At the rev-vdW-DF2 on r2SCAN+rVV10 geometries level, the reaction Si-O + HCl → Si-Cl + H-O of one molecule with one Si-O bond in amorphous Si2N2O (at the bond with the lowest transition state found) (remark: barely checked against measurements; a learned potential made the glass; probably about 0.2 eV too low, to judge by coupled cluster on molecules; the molecule may have easier ways to react; the attacked bond doesn't fully break) shows an activation barrier (from the molecule's lowest state beside the bond) of 0.38 eV.

According to PBEsol at r2SCAN's lattice, a pair made of a missing carbon atom and a fluorine-for-carbon substitution (v<sub>C</sub>–F<sub>C</sub>) in 4H-SiC (4H host, defect with charge +1 and Cs point-group symmetry) has a bond length F-Si (at the defect) of 1.653 Å.

According to LAK on r2SCAN geometries, an O atom (bonded to 4 Zn at 1.89 to 2.19 Å) in amorphous Ga-Zn oxide (Ga:Zn = 1:5) (defect-free, quenched sample 1) (remark: such values missed their lab check; a learned potential made the glass) has a quadrupole coupling C_Q of ¹⁷O of -3.15 MHz.

According to RPBE//rev-vdW-DF2, H loss from cyclo[C(CH<sub>2</sub>CH<sub>3</sub>)(O)CHCHCHCHCH]* to the surface, giving cyclo[C(CH<sub>2</sub>CH<sub>3</sub>)(O)CCHCHCHCH]* + H*, on Mo(321) has an activation barrier from the adsorbed reactant of 0.96 eV.